harmonic transition-state theory on optB88-vdW//rev-vdW-DF2 gives the Langmuir–Hinshelwood step Zn(C<sub>2</sub>H<sub>5</sub>)* + RuOF<sub>4</sub>* → Zn(C<sub>2</sub>H<sub>5</sub>)F* + RuOF<sub>3</sub>* on Ru(0001) (remark: the same calculation in rev-vdW-DF2 missed its lab check on barriers; a lower minimum lies just before the saddle) a log10(k<sub>f</sub>/s⁻¹) at 200 °C, per site at unit coverages of 12.4, a log10(k<sub>f</sub>/s⁻¹) at 300 °C, per site at unit coverages of 12.6 and a log10(k<sub>f</sub>/s⁻¹) at 400 °C, per site at unit coverages of 12.8.

harmonic transition-state theory on optB88-vdW//rev-vdW-DF2 predicts that the reaction cyclo[C(CH2CH3)CH2CHCHCHCH]* → PhEt* + H* on Mo(111) (PhEt: ethylbenzene) (remark: the same calculation in rev-vdW-DF2 missed its lab check on barriers) has a decadic logarithm of the forward rate coefficient in s⁻¹ at 200 °C of 10.1, a decadic logarithm of the forward rate coefficient in s⁻¹ at 300 °C of 10.6, a decadic logarithm of the forward rate coefficient in s⁻¹ at 400 °C of 11.0 and a log10 of the reverse rate constant in s⁻¹ at 300 °C, per site at unit coverages of 5.1.